Simulation summary

orthorhombic Li3BS3 (space group Pnma), neutral v_S (site 2 of 2), 28-atom cell, from the pure elements by PET-OMat-S (machine-learned potential) -> formation energy 3.83 eV
cubic Ta-W-Mo-Ru compound TaWMoRu (space group F-43m), neutral v_Ta, 32-atom cell, from the pure elements by DFT (PBE) (remark: doubtful: it includes the strain energy of another functional's geometry) -> formation energy 1.56 eV
rhombohedral Hf3Si3N8 (space group R3), neutral v_Si, 28-atom cell, from the pure elements by DFT (PBE) (remark: doubtful: it includes the strain energy of another functional's geometry) -> formation energy 6.52 eV
triclinic Al2TaNbN4O2 (space group P1), neutral v_O (next to 1 Al and 1 Ta), 30-atom cell, from the pure elements by r2SCAN meta-GGA (remark: doubtful: it includes the strain energy of another functional's geometry) -> formation energy 6.21 eV